1. (Ca, Si)-codoped w-Al0.67Sc0.33N with Ca on 2.08% and Si on 2.08% of cation sites, stress-free, one quasi-random Al30Sc16SiCaN48 cell: HSE06 ε_⊥^S (static, E ⊥ c) 9.35, c-axis static dielectric constant, strain-clamped 12.85